bare (100) face of TiN, reaction Ru(EtCp)2 → C14H17Ru* + H* (by C-H scission, on the surface's metal atoms; Ru(EtCp)2 = bis(ethylcyclopentadienyl)ruthenium) at a full inhibitor layer of 2,2,6,6-tetramethyl-3,5-heptanedione (enol) (bound by Hthd → C11H19O2* + ½ H2; 1.7 per nm²), less one molecule per cell,, 1.78 nm² supercell / r²SCAN+rVV10 (remark: not checked against measurements; other bonds change too) / reaction energy before product desorption, relative to the separated reactants -0.28 eV
a-HfO2 with an OH site density of 6.7 sites/nm², reaction O-H* + Hf(NMe2)4 → O-Hf(NMe2)3* + HNMe2 (Hf(NMe2)4 = tetrakis(dimethylamido)hafnium) at a full inhibitor layer of benzoic acid (bound by PhCOOH + OH* → C7H5O2* + H2O; 5.0 per nm²), 1.19 nm² supercell, gas pressure 10 Pa / transition-state theory on rev-vdW-DF2//r²SCAN+rVV10 (remark: not checked against measurements; from a constrained structure, not a true saddle; one patch of a glass that a learned potential made; with estimated vibrations) / decadic logarithm of the rate coefficient in s⁻¹ for reaction out of the adsorbed state at 250 °C -80.0
a-SiO2 with an OH site density of 4.1 sites/nm², reaction O-H* + Al(iBu)3 → O-Al(iBu)2* + isobutane (Al(iBu)3 = triisobutylaluminium) at a full inhibitor layer of (dimethylamino)trimethylsilane (bound by SiMe3(NMe2) + H* → SiC3H9* + C2H7N; 2.8 per nm²), less one molecule per cell,, 1.45 nm² supercell, gas pressure 10 Pa / transition-state theory on optB88-vdW//r²SCAN+rVV10 (remark: not checked against measurements; one patch of a glass that a learned potential made; the slab has a lower form; with estimated vibrations) / lg(r_net / s⁻¹) per site, competing pathways excluded, T = 150 °C 3.6 / lg(r_net / s⁻¹) per site, competing pathways excluded, T = 250 °C 2.2 / lg(r_net / s⁻¹) per site, competing pathways excluded, T = 350 °C 1.3